DFT results

crystal, system, method, remark, doping-induced conduction band edge shift (aligned at the host cores) [eV], fraction of spectral weight preserved at the conduction band edge [%], proportion of the CBM wavefunction residing on Mg [%]
BP (F-43m) with Mg on 1.56% of the B sites (6.7×10²⁰ cm⁻³), "periodic array of neutral dopants, at the undoped r2SCAN lattice, no spin-orbit coupling", TASK on r²SCAN geometries, not checked against measurements; its carriers are neither clearly free nor bound, 0.051, 96, 0.4